First-principles data

Q: What does optPBE-vdW give for Y2FeCo3 in P6_3/mmc?
A: The magnetic moment is 0.7 μB/atom.

Q: What does HSEsol give for a selenium-on-tellurium substitution (Se_Te) (6-fold site) in δ-Sb2Te (substituted fraction x = 1/12) (remark: doubtful)?
A: The DOS near E_F (about ±0.4 eV) is 0.096 states/eV per atom.